formula & system & functional & remark & result \\
\hline
(Sr, Si)-codoped w-GaN with Sr on 25% and Si on 25% of cation sites & stress-free, one quasi-random Ga24Sr12Si12N48 cell, lowest unconstrained path found for polarization reversal in 48 formula units & HSE06 on r2SCAN+rVV10 geometries & the saddle is unconfirmed & calculated energy band gap (at the transition state) 2.1 eV \\
antiparallel AbC AccA stacking of a GaSe-prototype AlSe layer on a SnS$_{2}$ layer & sites lettered from the bottom, anions in capitals, strained to a common lattice & HSE06 on r2SCAN+rVV10 geometries & not checked against measurements & calculated energy band gap 1.4 eV \\
K/Nb co-doped perovskite BaTiO$_{3}$ (4 K_Ba + 4 Nb_Ti per 8 f.u.) & one quasi-random cell, stress-free, space group Cc & DD-PBE0 on r2SCAN+rVV10 geometries & not checked against measurements & calculated energy band gap 3.2 eV \\
Sr+Nb co-substituted ZrO$_{2}$ with the tetragonal P42/nmc structure (cation-site fractions: 6.25% Sr, 12.5% Nb) & stress-free, one quasi-random Zr26Nb4Sr2O64 cell & HSE06 hybrid DFT & not checked against measurements; the tetragonal cell is distorted, and is tetragonal only on average & calculated energy band gap (counting any defect levels) 4.9 eV \\
layered hexagonal ZnO alloyed with Be (25% of the cation sublattice), flat layers imposed & clamped to the wurtzite phase's (0001) plane at -2% biaxial strain, one quasi-random Zn36Be12O48 cell & DFT-LDA & the same calculation in HSE06 missed its lab check & calculated energy band gap (counting any defect levels) 1.6 eV \\
Ruddlesden-Popper Sr4Ti3O10 with 1 Ca for Sr in 2 formula units & stress-free, space group P1 & GGA-PBEsol & not checked against measurements & calculated energy band gap 1.9 eV \\
a bilayer of GaSe-type GaInS2 (S-Ga-In-S from the bottom) on HfSe2 in AbC BccB stacking & sites lettered from the bottom, anions in capitals, strained to a common lattice & rev-vdW-DF2 & not checked against measurements & calculated energy band gap 0.5 eV \\
(Zn, Si)-codoped w-AlN with Zn on 16.7% and Si on 16.7% of cation sites & (0001) film at 0% biaxial strain, one quasi-random Al32Zn8Si8N48 cell, uniform polarization reversal through the layered hexagonal structure & HSE06 on r2SCAN+rVV10 geometries & - & calculated energy band gap (at the transition state) 4.0 eV \\
perovskite BaTiO3 with 1 Nb for Ti and 1 N for O in 8 formula units & lowest arrangement found, stress-free, space group Cm & r2SCAN+rVV10 & not checked against measurements & calculated energy band gap 2.2 eV \\
polar orthorhombic Hf$_{0.5}$Zr$_{0.5}$O$_{2}$ (space group 29) with cation-site Y at 12.5% and compensating O vacancies on 3.12% of the O sublattice & (001) film at 0% biaxial strain, one quasi-random Hf14Zr14Y4O62 cell & HSE06 on r2SCAN+rVV10 geometries & not checked against measurements & calculated energy band gap (counting any defect levels) 5.3 eV \\
ZrO$_{2}$:(Ca,Mo) in the polar Pca2₁ phase, on 6.25% and 6.25% of cation sites respectively & stress-free, one quasi-random Zr28Ca2Mo2O64 cell & HSE06 hybrid DFT & not checked against measurements & calculated energy band gap (counting any defect levels) 3.5 eV \\
2L CdBr$_{2}$ with antiparallel AbC-AcB stacking order & sites lettered from the bottom, anions in capitals & rev-vdW-DF2 & not checked against measurements & calculated energy band gap 2.9 eV \\